* InCsO₂ (space group R3̄m, rhombohedral), on the lattice of RbInO2: r2SCAN meta-GGA average nearest-neighbor distance 2.379 Å, average nearest-neighbor distance at the 6-coordinate Cs site 2.880 Å
* MgBe₃SeTe₃ (space group R3m, rhombohedral), -2.4% uniaxial strain along [0001], other dimensions held: HSE06 hybrid DFT average nearest-neighbor distance 2.378 Å, shortest Mg–neighbor distance in the first coordination shell 2.645 Å, largest Mg–ligand distance in the first coordination shell 2.731 Å
* ScZrZn6 (space group P-6m2), on the lattice of YZrZn6: r2SCAN meta-GGA average nearest-neighbor distance 2.743 Å, average nearest-neighbor distance at the 12-coordinate Sc site 2.933 Å
* CuAgIrTi (space group F4̄3m, cubic), on the lattice of TiIrPdCu: r2SCAN meta-GGA average nearest-neighbor distance 2.627 Å, average nearest-neighbor distance at the 8-coordinate Ag site 2.627 Å
* ordered InAs₀.₂Sb₀.₈ (space group R3m, rhombohedral), on the lattice of Ga5AsSb4: r2SCAN meta-GGA average nearest-neighbor distance 2.602 Å, average nearest-neighbor distance at the 4-coordinate In site 2.620 Å
* Mg7S2Se3Te2 (space group R3m), +2% biaxial strain in the (0001) plane, other dimensions held: DFT (PBEsol) average nearest-neighbor distance 2.576 Å, shortest Mg–neighbor distance in the first coordination shell 2.461 Å, largest Mg–ligand distance in the first coordination shell 2.809 Å
* Ba2Li3Al (space group Cm), on the lattice of Ba2Zn3Al: DFT (PBEsol) average nearest-neighbor distance 2.871 Å, average Li-site bond length (first coordination sphere) 2.774 Å
* ordered CdSe₀.₅Te₀.₅ (space group P4̄m2, tetragonal), -2.25% uniaxial strain along [001], other dimensions held: r2SCAN meta-GGA average nearest-neighbor distance 2.699 Å, shortest Te–neighbor distance in the first coordination shell 2.794 Å, largest Te–ligand distance in the first coordination shell 2.794 Å
* Mn2Co3Tl (space group Cmmm), on the lattice of Mn2Co3Al: r2SCAN meta-GGA average nearest-neighbor distance 2.382 Å, average nearest-neighbor distance at the 14-coordinate Tl site 2.649 Å
* CdLiKTe₂ (space group I4̄m2, tetragonal), on the lattice of KLiMgTe2: DFT (PBEsol) average nearest-neighbor distance 3.019 Å, average nearest-neighbor distance at the 4-coordinate Cd site 2.836 Å
* VNbC2 (space group I41/amd), on the lattice of TaNbC2: r2SCAN meta-GGA average nearest-neighbor distance 2.210 Å, average nearest-neighbor distance at the 6-coordinate V site 2.225 Å
* L12 GaFe₃, +1.5% shear strain between [001] and [110]: r2SCAN meta-GGA average nearest-neighbor distance 2.561 Å, shortest Ga–neighbor distance in the first coordination shell 2.561 Å, largest Ga–ligand distance in the first coordination shell 2.588 Å
* HfGe2 (space group Cmcm), +2% uniaxial strain along [001], other dimensions held: r2SCAN meta-GGA average nearest-neighbor distance 2.696 Å, shortest Ge–neighbor distance in the first coordination shell 2.613 Å, largest Ge–ligand distance in the first coordination shell 2.886 Å
* ordered K₀.₄Li₀.₆I (space group C2/m, monoclinic), +1.8% shear strain between [001] and [010]: HSE06 hybrid DFT average nearest-neighbor distance 2.944 Å, shortest Li–neighbor distance in the first coordination shell 2.734 Å, largest Li–ligand distance in the first coordination shell 3.127 Å
* MgCaSbCl (space group R3̄m, rhombohedral), on the lattice of CaMgAsCl: HSE06+D3 average nearest-neighbor distance 2.716 Å, average nearest-neighbor distance at the 7-coordinate Sb site 2.912 Å
* AlGaCu₂Te₄ (space group I4̄2m, tetragonal), on the lattice of Cu2InAlTe4: r2SCAN meta-GGA average nearest-neighbor distance 2.634 Å, average nearest-neighbor distance at the 4-coordinate Ga site 2.705 Å